{"compound": "ordered Ag₃Ta₀.₅Nb₀.₅Te₄", "space_group": "#115", "method": "HSE06 hybrid DFT", "computed band gap [eV]": 1.69}
{"compound": "Cs₅H₂F₃", "space_group": "#12", "method": "r2SCAN+rVV10", "computed band gap [eV]": 3.52}